DFT results

| Formula | Space group | Method | Mean atoms-in-molecules (AIM) basin volume for C [Å^3] | Mean atoms-in-molecules (AIM) basin volume for H [Å^3] | Mean atoms-in-molecules (AIM) basin volume for O [Å^3] | Mean atoms-in-molecules (AIM) basin volume for N [Å^3] |
|---|---|---|---|---|---|---|
| C3H6N10O | P21/c | r²SCAN+rVV10 | 5.2 | 2.6 | 15.0 | 14.3 |